We ran SevenNet-0 (machine-learned potential) on Sr2HfTiO6 in P4/mcc and found that its formation energy is -3.3 eV atom⁻¹.
We ran SevenNet-0 (machine-learned potential) on NaSc2AgO4 in C2/m and found that its formation energy is -2.5 eV atom⁻¹.
When Bi2AlFeO6 in Amm2 is calculated with RPBE (remark: doubtful: it includes the strain energy of another functional's geometry), the formation energy is -1.5 eV atom⁻¹.
We ran r2SCAN on LiCo6P4 in P-6m2 and found that its formation energy is -0.6 eV atom⁻¹.
We ran PBEsol on InAlPSb in Pmm2 and found that its formation energy is 0.1 eV atom⁻¹.
When Nb6CN5 in P2/m is calculated with PET-MAD-S 1.6 (machine-learned potential), the formation energy is -1.1 eV atom⁻¹.
In the lab, TiP (hexagonal, P63/mmc) shows a formation enthalpy of -283 kJ/mol (298 K). When TiP in Fm-3m is calculated with MACE-MPA-0 (machine-learned potential), the formation energy is -1.1 eV atom⁻¹.
When ScNbC2 in P4/mmm is calculated with MACE-MPA-0 (machine-learned potential), the formation energy is -0.6 eV atom⁻¹.
When Ge3Si3N8 in P-6 is calculated with RPBE (remark: doubtful: it includes the strain energy of another functional's geometry), the formation energy is -0.3 eV atom⁻¹.
When SnPt3SSe7 in P3m1 is calculated with PBE+D3(BJ), the formation energy is -0.4 eV atom⁻¹.
When Pb2BiTaO6 in Fm-3m is calculated with LDA (remark: doubtful: it includes the strain energy of another functional's geometry), the formation energy is -1.9 eV atom⁻¹.
We ran PET-OMAD-S (machine-learned potential) on SrHg2PAs in P4mm and found that its formation energy is -0.3 eV atom⁻¹.